First-principles data

Within PET-OMat-S (machine-learned potential), Ga substituting for In in Ni9InSb2 [P4/mmm] (1 in 4) is found to have a substitution energy E_sub of -0.77 eV.

Within HSE06, a boron-for-carbon substitution (4-fold site) in ordered Sn0.5Si3.5Ge3C [Cm, #8] (1 of 6 replaced) (remark: doubtful: the cell isn't fully relaxed) is found to have a substitution energy E_sub of -0.57 eV.

Within rMS-RPBEl, a tin-for-aluminum substitution in Ag2ZnAlTe4 [I-4, #82] (1 of 4 replaced) (remark: doubtful: it includes the strain energy of another functional's geometry) is found to have a substitution energy E_sub of 0.33 eV.

W substituting for Mo (8-fold site) in TaMo4 [I4/mmm] (1 in 20) was studied in r2SCAN+rVV10, where its substitution energy E_sub equals -0.02 eV.

Within vdW-DF3-opt2, Y substituting for Sc in ScRhGe [Pnma] (1 in 8) (remark: doubtful: it includes the strain energy of another functional's geometry) is found to have a substitution energy E_sub of 0.12 eV.

A gold-for-iridium substitution (next to 1 Cr and 11 Ir) in CrIr8 [I4/mmm, #139] (1 of 24 replaced) was studied in r2SCAN, where its substitution energy E_sub equals 1.20 eV.

An indium-for-silver substitution in Sr2YAg2 [P4/mbm, #127] (1 of 12 replaced) was studied in optPBE-vdW (remark: doubtful: it includes the strain energy of another functional's geometry), where its substitution energy E_sub equals -0.13 eV.

Within HSE06, W substituting for Ir in Nb3Ir [Pm-3n] (1 in 8) (remark: doubtful) is found to have a substitution energy E_sub of 2.07 eV.

I substituting for Se (site 4 of 7) in Hf3Ta2S3Se7 [P3m1] (1 in 21) was studied in PET-OMAD-S (machine-learned potential) (remark: doubtful: it includes the strain energy of another functional's geometry), where its substitution energy E_sub equals 0.39 eV.

A tellurium-for-arsenic substitution (site 1 of 5) in ordered In0.875Al0.125As0.625Sb0.375 [Pm, #6] (1 of 10 replaced) was studied in r2SCAN (remark: doubtful), where its substitution energy E_sub equals 0.39 eV.

Within PBEsol, an indium-for-antimony substitution in Y4Sb3 [I-43d, #220] (1 of 12 replaced) is found to have a substitution energy E_sub of 1.47 eV.

Within LDA, Zr substituting for Zn in Cu2ZnGeTe4 [I-42m] (1 in 4) (remark: doubtful: it includes the strain energy of another functional's geometry) is found to have a substitution energy E_sub of 0.21 eV.

A barium-for-potassium substitution in ordered Cs2.5K0.5Bi [P-6m2, #187] (1 of 4 replaced) was studied in r2SCAN, where its substitution energy E_sub equals -0.18 eV.

A zinc-for-indium substitution (site 1 of 3) in CoIn6 [P4/mmm, #123] (1 of 24 replaced) was studied in PET-MAD-S 1.6 (machine-learned potential), where its substitution energy E_sub equals 0.24 eV.

A cobalt-for-aluminum substitution in RuAl2 [I4/mmm, #139] (1 of 32 replaced) was studied in HSE06 (remark: doubtful: it includes the strain energy of another functional's geometry), where its substitution energy E_sub equals 1.68 eV.

A copper-for-nickel substitution in Li2NiO6I [R3, #146] (1 of 4 replaced) was studied in LDA (remark: doubtful: it includes the strain energy of another functional's geometry), where its substitution energy E_sub equals 1.18 eV.

Within HSE06, Cd substituting for Mg in Mg4LaZn8 [C2/m] (1 in 8) is found to have a substitution energy E_sub of -0.01 eV.

Ni substituting for Co (6-fold site) in YCo4Al [P-6m2] (1 in 24) was studied in r2SCAN, where its substitution energy E_sub equals -0.04 eV.

Bi substituting for Nb in Nb3Te4 [P63/m] (1 in 12) was studied in HSE06, where its substitution energy E_sub equals 2.81 eV.

Ag substituting for Pd in ZrPd2Au [I4/mmm] (1 in 16) was studied in r2SCAN, where its substitution energy E_sub equals 1.16 eV.

Within r2SCAN, a phosphorus-for-selenium substitution in ordered Cd0.2Zn0.8S0.8Se0.2 [I-4m2, #119] (1 of 5 replaced) (remark: doubtful) is found to have a substitution energy E_sub of 2.30 eV.

Within r2SCAN, a nitrogen-for-oxygen substitution in La2Cd2PSbO2 [P4mm, #99] (1 of 8 replaced) is found to have a substitution energy E_sub of 4.23 eV.

Within r2SCAN+SOC, a gold-for-platinum substitution in BaMgPt2Zn [I-4m2, #119] (1 of 10 replaced) (remark: doubtful: it includes the strain energy of another functional's geometry) is found to have a substitution energy E_sub of 0.27 eV.

Fe substituting for Ti in CaTi2O4 [Cmcm] (1 in 12) was studied in r2SCAN+rVV10, where its substitution energy E_sub equals 3.03 eV.